First-principles data

compound & system & functional & remark & mean cation–H2O bond distance for 1-fold coordinated H2O at the surface [Å] & average Bader charge on surface H2O species coordinated to 1 metal atom [e] \\
\hline
vacuum-separated Hf0.5Zr0.5O2 (-101) slab containing 8 cation layers and constructed from the monoclinic structure (space group P21/c) & Hf and Zr on alternating planes, each surface covered with 2 H2O per 35 Å² cell & r²SCAN+rVV10 & not checked against measurements & 2.29 & 0.01 \\